Simulation summary

In<sub>2</sub>FeSiSe<sub>6</sub> (space group C2, #5) was studied in r²SCAN+rVV10, where its largest atomic magnetic moment equals 3.33 Bohr magnetons, its saturation magnetization equals 0.00 T and its ferromagnetic stabilization energy relative to the lowest competing magnetic order equals -11 meV per magnetic atom.

Within r²SCAN+rVV10, the (10-11) surface plane of barium gold phosphide (BaAuP) (space group P6<sub>3</sub>/mmc, #194) is found to have a surface energy per unit area of 0.84 J/m².

Within r2SCAN meta-GGA, chalcopyrite copper aluminum sulfide (1 1 0) is found to have a surface energy per unit area of 0.64 J/m².

magnesium gold arsenide (MgAuAs) (space group Pnma, #62) was studied in r2SCAN meta-GGA, where its E<sub>f</sub> equals -0.35 eV/atom.

Within HSE06 hybrid DFT, MoB<sub>2</sub>O<sub>6</sub> (space group C2, #5) is found to have a calculated bandgap energy of 4.19 eV.

vanadium boride (V<sub>8</sub>B) (space group Cmcm, #63) was studied in r2SCAN meta-GGA, where its magnetization M equals 0.00 μ_B/atom.

Cu3FeGaRh3O9 (space group P3m1) was studied in r²SCAN+U (remark: the magnetic order is undecided), where its largest atomic magnetic moment equals 3.63 Bohr magnetons and its saturation magnetization equals 0.00 T.

Ta<sub>3</sub>BC<sub>2</sub> (space group Cmcm, #63) was studied in r2SCAN meta-GGA, where its ρ equals 14.25 g cm⁻³, its E<sub>hull</sub> (compound itself excluded from the hull) equals 2 meV per atom, its E<sub>coh</sub> per atom equals 8.30 eV/atom and its electronic DOS g(E<sub>F</sub>) equals 0.21 per eV per atom.

yttrium scandium zirconium oxide (YScZrO<sub>5</sub>) (space group P-1, #2) was studied in r2SCAN meta-GGA, where its atomic volume equals 12.6 Å3/atom.

Within r²SCAN+U, iron molybdenum oxide (Fe<sub>3</sub>MoO<sub>6</sub>) (space group P-1, #2) is found to have a stabilisation energy of the lowest-energy order found (collinear or non-collinear) with respect to the candidate's own magnetic order of 0.0 meV per magnetic atom, an energy lowering due to spin noncollinearity with the structure frozen of 0.0 meV per magnetic atom, a noncollinear stabilization energy relative to the most stable collinear configuration of 0.0 meV per magnetic atom, an E(lowest coplanar or collinear) − E(noncoplanar) of 0.0 meV per magnetic atom, a stabilisation of the most favourable collinear or non-collinear magnetic structure with respect to FM of 254 meV per magnetic atom and a net magnetization μ₀M with unconstrained spin directions of 0.00 T.

BiB<sub>2</sub>Se<sub>6</sub> (space group P2/c, #13) was studied in r²SCAN+rVV10, where its calculated lowest direct bandgap equals 1.46 eV.

iron cobalt nickel germanide (Fe<sub>3</sub>Co<sub>5</sub>NiGe<sub>3</sub>) (space group P3m1, #156) was studied in r2SCAN meta-GGA, where its atomic volume equals 11.7 Å3/atom.

copper magnesium gold oxide (CuMgAuO<sub>2</sub>) (space group P4/mmm, #123) was studied in r2SCAN meta-GGA, where its E<sub>f</sub> equals -1.25 eV/atom.

Cu<sub>2</sub>Ge<sub>2</sub>Te<sub>3</sub> (space group P3<sub>2</sub>, #145) was studied in r²SCAN+rVV10, where its magnetization M equals 0.00 μ_B/atom.

copper molybdenum oxide (Cu<sub>2</sub>Mo<sub>2</sub>O<sub>5</sub>) (space group Pmma, #51) was studied in r²SCAN+rVV10, where its largest atomic magnetic moment equals 0.20 Bohr magnetons, its saturation magnetization equals 0.00 T, its absolute value of the spin polarization at E<sub>F</sub> equals 0.00 % and its ferromagnetic stabilization energy relative to the lowest competing magnetic order equals -13 meV per magnetic atom.

scandium nickel silicide (Sc<sub>2</sub>Ni<sub>2</sub>Si<sub>3</sub>) (space group P2<sub>1</sub>/m, #11) was studied in the learned potential PET-OMATPES, at its own relaxed structure and not DFT's, where its MLIP-relaxed volume equals 15.19 Å3/atom, its formation energy from a machine learning potential at its own optimized geometries equals -0.650 eV/atom and its ML-potential decomposition energy (negative if stable, all structures relaxed with the same potential) equals 188 meV per atom.

Within r2SCAN meta-GGA, tantalum manganese nickel arsenide (TaMn<sub>7</sub>Ni<sub>8</sub>As<sub>8</sub>) (space group R3m, #160) is found to have an E<sub>f</sub> of -0.39 eV/atom.

Zn4InP5 (space group P2/m) was studied in r²SCAN+rVV10, where its E<sub>f</sub> equals -0.26 eV/atom.

Within AFQMC on cohesion (with the RPA's size correction), ordered Sr<sub>0.5</sub>Ca<sub>0.5</sub>S (space group I4<sub>1</sub>/amd, #141) is found to have an atomisation energy per atom calculated with AFQMC of 4.83 eV/atom and a relative correlation contribution to the cohesive energy of 27 %.

BaY2Mg2C3 (space group Pm) was studied in r2SCAN meta-GGA, where its E<sub>f</sub> equals -0.19 eV/atom.

Be<sub>2</sub>CON<sub>2</sub> (space group Pmn2<sub>1</sub>, #31) was studied in r2SCAN meta-GGA, where its modulus of rigidity (G) equals 110 GPa and its Young's modulus (Y) equals 281 GPa.

ThNi2 (space group Cmmm) (no spin) was studied in r2SCAN meta-GGA, where its ρ equals 10.68 g cm⁻³, its E<sub>coh</sub> per atom equals 5.45 eV/atom and its electronic DOS g(E<sub>F</sub>) equals 1.036 per eV per atom.

Within HSE06 hybrid DFT, strontium zirconium oxide (Sr<sub>2</sub>Zr<sub>7</sub>O<sub>16</sub>) (space group R-3, #148) is found to have an E<sub>f</sub> of -3.54 eV/atom.

Within r²SCAN+rVV10, Li11MgFe12Se12S12 (space group C2) is found to have a ρ of 3.45 g cm⁻³, an E<sub>hull</sub> (compound itself excluded from the hull) of 30 meV per atom and an E<sub>coh</sub> per atom of 3.92 eV/atom.